formula	space group	case	functional	calculated widest gap near the Fermi level [eV]	calculated gap between filled and empty levels [eV]	net spin moment of the cell [μB]	largest spin moment on one atom [μB]
MoKCs₂F₆	Fm3̄m	neutral cesium vacancy defect, 30-atom cell	DFT-HSE06	3.950	0.000	8	1.988
normal spinel Al₂MgO₄	-	germanium substituting for aluminum, 1 in 16	DSH	4.771	2.817	1	0.302